DFT results

Q: What does PET-OMat-S (machine-learned potential) give for a neutral Y vacancy (VY) (site 1 of 2) in Y3Sc2In3N8 (space group No. 12) (32-atom supercell, referenced to the pure elements)?
A: The defect formation energy is 8.23 eV.

Q: What does MS-B86bl give for neutral Sc on the Rh site (ScRh) (site 2 of 2) in LaSc5Rh4 (space group No. 123) (40-atom supercell, referenced to the pure elements) (remark: doubtful: it includes the strain energy of another functional's geometry)?
A: The defect formation energy is 3.26 eV.

Q: What does r2SCAN+SOC give for a neutral In vacancy (VIn) (site 3 of 3) in ordered InP0.6Sb0.4 (space group No. 5) (40-atom supercell, referenced to the pure elements) (remark: doubtful: it includes the strain energy of another functional's geometry)?
A: The defect formation energy is 3.82 eV.

Task: estimate the DFT (r2SCAN) result for neutral Cu on the Al site (CuAl) in ScCu9Al2 (space group No. 12) (36-atom supercell, referenced to the pure elements).
Answer: defect formation energy 0.86 eV

Q: What does DFT (PBEsol) give for a neutral Pd vacancy (VPd) in Rh2Pd (space group No. 164) (27-atom host supercell, Pd-rich regime)?
A: The defect formation energy is 1.53 eV.

Task: estimate the DFT (PBEsol) result for a neutral vanadium vacancy (Vac(V)) (site 1 of 2) in V2HfTa2C5 (space group No. 160) (40-atom supercell, referenced to the pure elements).
Answer: defect formation energy 5.14 eV

Task: estimate the hybrid DFT (HSE06) result for neutral Si on the Sn site (SiSn) (site 4 of 6) in ordered Sn0.6Ge0.1Si0.3 (space group No. 1) (30-atom supercell, referenced to the pure elements) (remark: doubtful: it includes the strain energy of another functional's geometry).
Answer: defect formation energy -0.05 eV

Task: estimate the optPBE-vdW result for a neutral Cl vacancy (VCl) in Rb2PdF2Cl2 (space group No. 25) (28-atom supercell, referenced to the pure elements) (remark: doubtful: it includes the strain energy of another functional's geometry).
Answer: defect formation energy 2.55 eV

Task: estimate the r2SCAN+D3(BJ) result for a neutral N vacancy (VN) in Ca2NI (space group No. 194) (32-atom supercell, referenced to the pure elements).
Answer: defect formation energy 4.19 eV

Q: What does PBEsol+D3(BJ) give for a neutral S vacancy (site 3 of 6) in Cd2ZnS3 (space group Cm) (36-atom cell, from the pure elements) (remark: doubtful: it includes the strain energy of another functional's geometry)?
A: The defect formation energy is 3.31 eV.

Q: What does SOGGA give for a neutral O interstitial (O(i)) in Ta8Zn (space group No. 139) (27-atom host supercell, Zn-rich regime) (remark: doubtful: it includes the strain energy of another functional's geometry)?
A: The defect formation energy is -3.85 eV.

Q: What does rev-vdW-DF2 give for a neutral Sb vacancy (VSb) (next to 4 In) in In5GaAs3Sb3 (space group No. 8) (36-atom supercell, referenced to the pure elements) (remark: doubtful)?
A: The defect formation energy is 1.69 eV.

Q: What does DFT (LDA) give for neutral Al on the In site (AlIn) (site 4 of 4) in In4GaAl2As7 (space group No. 160) (42-atom supercell, referenced to the pure elements) (remark: doubtful: it includes the strain energy of another functional's geometry)?
A: The defect formation energy is -0.52 eV.

Task: estimate the DFT (r2SCAN) result for a neutral As vacancy (4-fold site) in BaPt2As2 (space group I4/mmm) (30-atom cell, from the pure elements).
Answer: defect formation energy 1.26 eV

Q: What does PET-OMat-S (machine-learned potential) give for neutral Co on the Ti site (CoTi) (site 2 of 2) in Ti2Co2Ni2GaAl (space group No. 115) (32-atom supercell, referenced to the pure elements)?
A: The defect formation energy is 1.58 eV.

Q: What does SOGGA11 give for a neutral N vacancy (VN) in gallium nitride (GaN) (space group No. 136) (32-atom host supercell, Ga-rich regime) (remark: doubtful: it includes the strain energy of another functional's geometry)?
A: The defect formation energy is 2.55 eV.